Simulation summary

Q: What does CCSD(T)//PBE0-D3(BJ) give for the gas-phase reaction ZnHI → ZnH + I?
A: The BDE at 298 K is 339.4 kJ mol⁻¹.

Task: estimate the GGA-PBEsol result for randomly placed O atoms on N sites in TiN (Fm-3m) (2.9 per 100 lattice sites, or 6% of the N sites).
Answer: Fermi-level DOS per atom 0.39 states/(eV atom)

Q: What does ωB97M-V without VV10//ωB97X-D3(BJ) give for gaseous NbF3 (name: niobium trifluoride) (remark: not checked against measurements; a ground state's spin is unsure)?
A: The average static electronic dipole polarizability is 5.96 Å3.

Q: What does LDA give for R-stacked bilayer H-MoTe2 along the AbA BcB → AbA CaC sliding path (sites lettered from the bottom, anions in capitals) (remark: not checked against measurements)?
A: The FK-model line energy of a shear stacking boundary is 1.053 eV/nm, the tensile domain wall energy (Frenkel-Kontorova model) is 1.674 eV/nm and the tensile domain-wall width w from the Frenkel-Kontorova (FK) model is 4.87 nm.

Task: estimate the r2SCAN with semicore states result for an O atom (bonded to 1 In, 2 Ga and 1 Zn at 1.85 to 2.28 Å) in low-density amorphous structure of InGaZnO4 at 5.53 grams per cubic centimetre (defect-free, quenched sample 3) (remark: such values missed their lab check; a learned potential made the glass).
Answer: ¹⁷O quadrupole coupling constant (C_Q) -2.20 MHz

Task: estimate the HSE06 result for B_i in α-quartz silicon(IV) oxide (P3221) (in its lowest form at each charge) (remark: a doubtful state; energies and stresses disagree on it; not checked against measurements).
Answer: trace of the relaxation volume tensor for q = +3, EF at the VBM -12.3 Å3 and relaxation volume (charge state +3, electron reservoir at the CBM) 38.2 Å3

Task: estimate the LAK on r2SCAN geometries result for 3C-SiC (F-43m) with Ge on 6.25% of the C sites (3.0×10²¹ cm⁻³) (periodic array of neutral dopants, at the undoped r2SCAN lattice, no spin-orbit coupling) (remark: not checked against measurements).
Answer: mean energy of the Ge p level in the valence band (above the valence band edge) -0.67 eV, bottom of the Ge p level in the valence band (above the valence band edge) -1.03 eV, top of the Ge p level in the valence band (above the valence band edge) -0.27 eV, filling of the Ge p level in the valence band 100 % and share on Ge of the Ge p level in the valence band 30 %

Q: What does RPBE ΔSCF on r2SCAN+rVV10 geometries give for a C atom (bonded to O and 2 C) of intact adsorbed acetylacetone (enol) on bare C54-TiSi2(001) (coverage 0.64 per nm²) (remark: its lab check passed, but had no case like this; the thin slab distorts; the surface is metastable, as it has a lower form)?
A: The C 1s core-level binding energy relative to EF (calibrated against one experimental peak) is 286.04 eV.

Q: What does r2SCAN ΔSCF on r2SCAN+rVV10 geometries give for a surface O atom (bonded to H and 2 Sn; donating an H bond to O; 0.7 Å below the surface's top heavy atom; one of 6 alike) of hydroxylated rutile SnO2(110), with 4.7 terminal OH and 4.7 bridging OH per nm² (remark: its lab check passed, but had no case like this)?
A: The O 1s XPS binding energy on the vacuum scale with single-line experimental calibration is 537.29 eV, the oxygen 1s core-electron binding energy shift (ΔCEBE) from the same level in the substrate is 1.28 eV, the O 1s XPS shift due to initial-state effects, measured from the substrate's own peak is 0.56 eV and the final-state component of the O 1s CLS (referenced to the substrate line) is 0.72 eV.

Task: estimate the rev-vdW-DF2 result for orthorhombic SiB3 (triboron silicide) (Imma).
Answer: volume per atom 10.2 Å³ per atom

Q: What does r2SCAN+rVV10 give for the band of the bend of OH bonded to Hf (mixed with the torsion of OH bonded to Hf; 2 modes per cell) at the reacting site before the step Mo(CO)6 → Mo(CO)5* + CO on hydroxylated m-HfO2(-111) (2.3 terminal OH and 2.3 μ-OH per nm²) (1.3 nm² cell) (remark: less sure, as it couples to atoms that were held)?
A: The contrib. of named motion to band is 77 %.

Task: estimate the TASK result for interstitial H in the Si3N4/Si(001) interface region (1.3 Å into the amorphous Si3N4 from interface 2, bonded to 1 N at charge +1, bonded to 1 Si at charge -1) (remark: one site in one model; its depth differs with its charge; the same calculation in HSE06 missed its lab check).
Answer: +1/-1 CTL with respect to the VBM of Si 1.00 eV

Q: What does DD-PBE0 on HSE06 geometries give for N_i in β-trisilicon tetranitride (P63/m) (charge +2, spin 1/2, about Cs symmetry, nucleus: Si with 4 N at 1.68 to 1.94 Å, 2.48 Å from the atom with the most spin) (remark: the isotropic part lacks core polarization)?
A: The isotropic ²⁹Si hyperfine parameter A_iso is -39.7 MHz and the silicon-29 dipolar hyperfine coupling constant (A∥ − A_iso)/2 is -7.97 MHz.

Task: estimate the r2SCAN+rVV10 result for a surface Mo atom (bonded to 10 Mo, and to F of the adsorbate; level with the adsorbate-free surface's top heavy atom; one of 6 alike) beside reacted NF3 (split into N (on Mo) and 3 × F (on Mo)) on adsorbate-free Mo(110) (coverage 0.89 per nm²) (remark: other products may be lower).
Answer: shortest Mo–Mo bond length 2.63 Å, largest bond length d(Mo–Mo) 3.15 Å and bond length between surface Mo and adsorbate F 2.12 Å

Task: estimate the r²SCAN result for cubic Al3Li (Pm-3m) (remark: not checked against measurements).
Answer: Schottky defect formation energy per formula unit, non-interacting defects 3.39 eV, formation energy of a well-separated antisite pair 0.55 eV, formation energy of an Al Frenkel pair (isolated vacancy and interstitial) 3.39 eV and formation energy of an Li Frenkel pair (isolated vacancy and interstitial) 2.74 eV

Task: estimate the B2GP-PLYP-D3(BJ)//ωB97X-D3(BJ) result for the gas-phase dissociative ionization e⁻ + HfEt(NMe2) → HfEt + NMe2⁺ + 2 e⁻ (remark: not checked against measurements; the spin-orbit correction may lower a closed shell slightly too much; a ground state's spin is unsure; the ion is taken intact, though it has a lower isomer).
Answer: Eth (thermochemical, 0 K) 12.93 eV